Computed values

When the reaction Ni(CH2CHCH2)(Cp)* → Ni(CH2CHCH)(Cp)* + H* on Ni-terminated δ-Ni2Si(100) (axes b < a < c) precovered with 13.4 Si per nm² (surface cell area 1.05 nm²) is calculated with rev-vdW-DF2 (remark: this method missed its lab check on clean surfaces' barriers; the surface itself rearranges), the activation barrier relative to the adsorbed reactant is 1.60 eV and the apparent activation energy relative to the gas-phase reactant is -0.67 eV.